DFT results

Task: estimate the LDA result for Ni₂GeSi (100) (space group P2₁, monoclinic) (4.5 Å thick).
Answer: mean distance to the closest neighbouring atom 2.300 Å, separation of the film's two opposite outermost atomic planes 3.157 Å and min. internuclear distance 2.243 Å

Task: estimate the GGA-PBE result for CdHgTe₂ (112̄0) (space group P3m1, trigonal) (11.7 Å thick).
Answer: ionization potential 5.19 eV

Q: What does PET-OMat-S (machine-learned potential) give for a neutral vacant Nb site in TaNbSSe₃ (space group P3m1, trigonal) (24-atom simulation cell, with respect to the elemental phases) (remark: doubtful: it includes the strain energy of another functional's geometry)?
A: The ΔEf is 4.80 eV.

Task: estimate the PBE+D3(BJ) result for NbWS₃Se (space group P3m1, trigonal).
Answer: electronic density of states near the Fermi level (within about 0.4 eV) 0.383 states/eV per atom

Task: estimate the CHGNet 0.3.0 (machine-learned potential) result for the (0001) surface of Mn3Sn (space group P63/mmc) (8.6 Å film).
Answer: γ_surf 1.13 J/m²

Q: What does PET-OMat-S (machine-learned potential) give for the (001) surface of ZnS (space group P42/mnm) (3.8 Å film)?
A: The γ_surf is 0.37 J/m².

Task: estimate the GGA-PBE result for InGaN₂ (space group C2/m, monoclinic) (remark: doubtful).
Answer: reciprocal of the direction-averaged inverse hole effective mass 0.617 mₑ

Q: What does GGA-PBEsol give for C49 HfSi₂ (100) (space group Cmcm, orthorhombic) (3.7 Å thick)?
A: The workfunction is 4.49 eV.
Experimentally, HfSi2 (Cmcm) has a work function of 4.51 eV (298 K).

Q: What does revPBE give for the (11-20) surface of MgZnO2 (space group P3m1) (8.2 Å film)?
A: The CBM depth below vacuum is 3.41 eV.

Q: What does PET-OMAD-S (machine-learned potential) give for SnSeS (110) (space group Imma, orthorhombic) (8.0 Å thick)?
A: The γ_surf is 0.32 J/m².

Q: What does GGA-PBE give for InAl2GaO6 (space group R3)?
A: The calculated density is 5.554 g/cm3, the mean distance to the closest neighbouring atom is 1.926 Å, the lattice parameter a is 5.067 Å, the cell length c is 13.49 Å, the avg. distance from Ga to its 6 NNs is 2.036 Å and the avg. distance from Al to its 6 NNs is 1.956 Å.

Task: estimate the GGA-PBEsol result for WMoN₂ (space group P3m1, trigonal).
Answer: electronic density of states near the Fermi level (within about 0.2 eV) 0.646 states/eV per atom, mean Fermi speed 3.730 10⁵ m/s, polycrystalline shear modulus in the Voigt-Reuss-Hill approximation 77.31 GPa, Hill-averaged Young's modulus 213.8 GPa, stiffness matrix element C11 377.2 GPa and stiffness matrix element C12 211.1 GPa